Compound	Space group	Case	Functional	Remark	Result
wurtzite GaN	P63mc	interstitial N, charge +2, spin 1/2, about C1 symmetry, nucleus: N with 1 N at 1.18 Å and 2 Ga at 2.05 Å, part of the defect, 1.18 Å from the atom with the most spin	DD-PBE0 on HSE06 geometries	-	isotropic ¹⁴N hyperfine coupling a -0.58 MHz; axial ¹⁴N hyperfine coupling b (A∥ = a + 2b) 16.0 MHz; quadrupole coupling eQVzz/h of ¹⁴N 4.78 MHz; net spin on the atom (in its Voronoi cell) 0.253 electrons
aluminum nitride	-	carbon at an interstitial site (C<sub>i</sub>), charge +3, spin 1/2, about C3v symmetry, nucleus: N with 4 Al at 1.85 to 1.92 Å, 4.54 Å from the atom with the most spin, mean of 3 alike	r2SCAN on HSE06 geometries	this charge is never the stable one; a lower, rearranged state exists; in a test radical the isotropic part was over 25% off the all-electron value	isotropic ¹⁴N hyperfine coupling a 2.59 MHz; axial ¹⁴N hyperfine coupling b (A∥ = a + 2b) 0.48 MHz